First-principles data

| Formula | System | Theory | Remark | Largest F-Mo-N angle [degrees] |
|---|---|---|---|---|
| gaseous MoF5(NCO)⁻ | doublet, anion of: pentafluoro(isocyanato)molybdenum | ωB97X-D3(BJ) | a structure keeps a stray imaginary mode | 180 |
| gaseous MoF5(NH2)⁻ | doublet, anion of: amidopentafluoromolybdenum | ωB97X-D3(BJ) | - | 180 |